Computed values

| formula | symmetry | theory | remark | result |
|---|---|---|---|---|
| C3H9ClSi | P21/m | LDA | doubtful | hole mass (harmonic mean over directions) 2.019 m_e |
| Ge1 Li2 Se4 Sr1 | I-42m | AM05 | - | hole mass (harmonic mean over directions) 0.632 m_e |
| Be4 Cd1 S3 Te2 | Imm2 | r²SCAN | - | hole mass (harmonic mean over directions) 0.456 m_e |
| C10H9IN2O | P-1 | rVV10 | - | hole mass (harmonic mean over directions) 2.722 m_e; shear modulus (Hill average) 5.54 GPa; Young's modulus (Hill average) 14.58 GPa; Poisson's ratio (Hill average) 0.317 |
| CsGaTe2 | Ama2 | r²SCAN | - | hole mass (harmonic mean over directions) 0.912 m_e |
| YIn5AlN7 | R3m | PBEsol | - | hole mass (harmonic mean over directions) 0.633 m_e |
| Bi1 Fe1 Ga2 O6 | R3 | PBEsol | not the ground state | hole mass (harmonic mean over directions) 2.343 m_e; shear modulus (Hill average) 64.46 GPa; Young's modulus (Hill average) 171.0 GPa; elastic constant C11 290.2 GPa; elastic constant C12 151.8 GPa; elastic constant C13 99.31 GPa |
| Cu1 In1 Ir1 Ta1 | F-43m | optPBE-vdW | doubtful: the gap is so narrow that the bands may be inverted | hole mass (harmonic mean over directions) 0.754 m_e |